Simulation summary

Calculations on a Zn atom (bonded to 4 O at 1.94 to 1.99 Å) in amorphous phase of InGaZnO4 (3 K/ps quench) (pristine, quenched model 2) with HSE06 on r2SCAN geometries (remark: such values missed their lab check; a learned potential made the glass) yield a ⁶⁷Zn quadrupole coupling constant (C_Q) of 20.5 MHz.